| Compound | Space group | System | Functional | Remark | Electron affinity χ [eV] |
|---|---|---|---|---|---|
| monoclinic strontium metatantalate (SrTa₂O₆) | C2/m, monoclinic | (101̄) facet, outermost layer O, subsurface O and Ta, from the bulk band edges | DFT-HSE06 | - | 2.3 |
| (100) α-PbAlO₄B surface | - | outermost layer O (out of 3 O), subsurface B, 2 O (out of 3 O) and O, from the bulk band edges | DFT-r2SCAN | - | 3.8 |
| (210) antiperovskite BiCa₃N surface | Pm3̄m, cubic | outermost layer a half layer of CaBi, subsurface Ca₂N, from the bulk band edges | DFT-r2SCAN | - | 2.4 |
| (112̄) triclinic ZrHf₃O₈ surface | P1̄, triclinic | outermost layer 2 O, subsurface 2 O and 2 O, from the bulk band edges | DFT-HSE06 | - | 2.4 |
| (111̄) monoclinic RbMnF₄·H₂O surface | C2/c, monoclinic | outermost layer H, subsurface Rb, from the bulk band edges | r²SCAN+U | - | 3.4 |
| (112̄0) lithium niobate-type magnesium metatitanate surface | - | outermost layer O, subsurface O and O, from the bulk band edges | DFT-HSE06 | - | 3.0 |
| (100) monoclinic Na₂NbO₆As surface | C2/c, monoclinic | outermost layer a half layer of Na, subsurface O, from the bulk band edges | DFT-HSE06 | - | 1.9 |
| orthorhombic barium sulphate (BaSO₄) | Pnma, orthorhombic | (001) facet, outermost layer O, subsurface O and Ba, from the bulk band edges | DFT-r2SCAN | - | 0.2 |
| (101̄0) hexagonal AlCoDy₃S₇ surface | P6₃, hexagonal | outermost layer S, subsurface S and Dy, from the bulk band edges | DFT-r2SCAN | 4f levels left out | 5.1 |
| (001) monoclinic Ba₂Sc₂B₄O₁₁ surface | C2/c, monoclinic | outermost layer a half layer of Sc₂O₂, subsurface O, from the bulk band edges | DFT-HSE06 | - | 0.8 |
| monoclinic zinc diazide (Zn(N₃)₂) | P2₁/c, monoclinic | (010) facet, outermost layer N, subsurface N, from the bulk band edges | r²SCAN+rVV10 | - | 3.5 |
| (010) orthorhombic SnLa₂S₅ surface | Pbam, orthorhombic | outermost layer a half layer of SnS, subsurface S, from the bulk band edges | DFT-HSE06 | - | 4.8 |
| orthorhombic strontium metavanadate (SrV₂O₆) | Pnma, orthorhombic | (010) facet, outermost layer SrV₂O₆, subsurface SrV₂O₆, from the bulk band edges | DFT-r2SCAN | - | 4.1 |
| AgFeV2O7 | P-1 | (100) surface, ending in O over O and AgFe, from the bulk band edges | DFT-HSE06 | - | 5.0 |
| (101̄) monoclinic TaInSr₂O₆ surface | P2₁/c, monoclinic | outermost layer O, subsurface O and O, from the bulk band edges | DFT-HSE06 | - | 1.5 |
| (0001) rhombohedral Pb₈InRb₅ surface | R3̄m, rhombohedral | outermost layer a half layer of Rb, subsurface Pb, from the bulk band edges | DFT-HSE06 | - | 1.8 |